{"compound": "amorphous Al2O3 with 7.2 OH per nm²", "system": "reaction [C2H5O]* + Mo(NtBu)2(NMe2)2 → NMe2* + [C2H5O]Mo(NtBu)2(NMe2) (Mo(NtBu)2(NMe2)2 = bis(tert-butylimido)bis(dimethylamido)molybdenum) at a full inhibitor layer of ethanol (bound by EtOH + OH* → C2H5O* + H2O; 5.4 per nm²), less one molecule per cell,, 1.11 nm² cell", "method": "ωB97M-V//r2SCAN+rVV10", "remark": "not checked against measurements; one patch of a glass that a learned potential made; the slab has a lower form", "ΔE_rxn (separated reactants → separated products) [eV]": 0.40}
{"compound": "CH₃NCH(ads) → CH₃N(ads) + CH(ads) on TiSi(210) (Si termination, cell axes b < c < a)", "method": "optB88-vdW//rev-vdW-DF2", "remark": "not checked against measurements", "reaction energy at infinite separation of the adsorbed species [eV]": -0.85}
{"compound": "a-Si₃N₄ slab terminated by NH₂ (4.3 nm⁻²) and NH (4.3 nm⁻²)", "system": "reaction N-H* + Ru(EtCp)2 → N-Ru(EtCp)* + EtCpH (Ru(EtCp)2 = bis(ethylcyclopentadienyl)ruthenium) at a full inhibitor layer of butylamine (bound by BuNH2 → C4H11N*; 1.7 per nm²), simulation cell cross-section 1.16 nm²", "method": "ωB97M-V//r2SCAN+rVV10", "remark": "not checked against measurements; its edge-sharing tetrahedra may be unusually reactive; one patch of a glass that a learned potential made; the slab has a lower form", "reaction energy with the products still adsorbed, referenced to the separated reactants [eV]": 1.22, "ΔE_rxn (separated reactants → separated products) [eV]": 1.94}
{"compound": "reaction Ti(N(CH3)2)2(Cp)* → Ti(N(CH3)2)(Cp)* + N(CH3)2* on Si-terminated C54-TiSi2(111)", "method": "r2SCAN+rVV10//rev-vdW-DF2", "remark": "this method puts whole depositions too far uphill", "reaction energy at infinite separation of the adsorbed species [eV]": -0.66}
{"compound": "HCOOH* → CHOH* + O* on Rh(111) precovered with 6.0 CO/nm²", "system": "cell cross-section 1.01 nm^2", "method": "RPBE//rev-vdW-DF2", "remark": "not checked against measurements", "reaction energy at infinite separation of the adsorbed species [eV]": 1.00}
{"compound": "reaction cyclo[C(C(C)(CH3))CCC(C)CHCH]* → CH3C(C)C(CC)CHCHCC* on Ru(0001)", "method": "rev-vdW-DF2", "remark": "not checked against measurements", "reaction energy at infinite separation of the adsorbed species [eV]": -0.13}
{"compound": "the reaction CH3F* → CH3* + F* on Co/Si-terminated CoSi(100)", "method": "RPBE//rev-vdW-DF2", "remark": "not checked against measurements", "reaction energy at infinite separation of the adsorbed species [eV]": -1.60}
{"compound": "the reaction SiF(CH3)3* → Si(CH3)3* + F* on Mo(110)", "method": "RPBE//rev-vdW-DF2", "remark": "not checked against measurements", "reaction energy at infinite separation of the adsorbed species [eV]": 0.05}
{"compound": "reaction Ti(N(CH3)2)* → Ti(CH3NCH2)* + H* on Si/Ti-terminated Ti5Si3(0001)", "method": "rev-vdW-DF2", "remark": "this method puts whole depositions too far uphill; the program warned about an electronic state", "reaction energy at infinite separation of the adsorbed species [eV]": -1.59}
{"compound": "amorphous WO3 with 4.1 OH per nm² (a model of tungsten's native oxide)", "system": "reaction Mo(CO)6 → Mo(CO)5* + CO, 1.46 nm² cell", "method": "optB88-vdW//r2SCAN+rVV10", "remark": "not checked against measurements; one patch of a glass that a learned potential made", "reaction energy with the products still adsorbed, referenced to the separated reactants [eV]": 0.09, "ΔE_rxn (separated reactants → separated products) [eV]": 0.40, "product desorption energy [eV]": 0.31}
{"compound": "amorphous Ta2O5 with 4.7 OH per nm²", "system": "reaction O-H* + Hf(MeCp)2Me(OMe) → O-Hf(MeCp)2(OMe)* + CH4 (Hf(MeCp)2Me(OMe) = methoxo(methyl)bis(methylcyclopentadienyl)hafnium), 1.27 nm² cell", "method": "rev-vdW-DF2//r2SCAN+rVV10", "remark": "not checked against measurements; one patch of a glass that a learned potential made; the slab has a lower form", "reaction energy with the products still adsorbed, referenced to the separated reactants [eV]": -3.01, "ΔE_rxn (separated reactants → separated products) [eV]": -2.81, "product desorption energy [eV]": 0.20}
{"compound": "the reaction SiH2F* → SiHF* + H* on Ni-terminated δ-Ni2Si(100) (axes b < a < c)", "method": "rev-vdW-DF2", "remark": "not checked against measurements", "reaction energy at infinite separation of the adsorbed species [eV]": 0.32}